Calculated properties

Task: estimate the DFT-PBEsol result for the band of the O-H stretch of hydrogen-bonded OH bonded to Si (the higher in wavenumber of 2 such; one mode per cell) at the reacting site before the step O-H* + Si(nPr)(OMe)3 → O-Si(OMe)3* + C3H8 on amorphous SiO<sub>2</sub> surface model (OH coverage = 4.1 nm⁻²) (1.5 nm² supercell) (remark: such values missed their lab check in r2SCAN+rVV10; one small patch, and a learned potential made the glass).
Answer: harmonic wavenumber 3364 cm-1

Task: estimate the rev-vdW-DF2 result for the band of the antisymmetric B-H stretch of BH2 bonded to two Si (one mode per cell) at the reacting site after the step BH3(g) → BH2* + H* (at neighbouring atoms of two dimers in one row (bare Si and bare Si)) on otherwise H-covered Si(001)-2×1 (2.4 nm² cell) (remark: the product may have lower forms).
Answer: harmonic wavenumber 2585 cm-1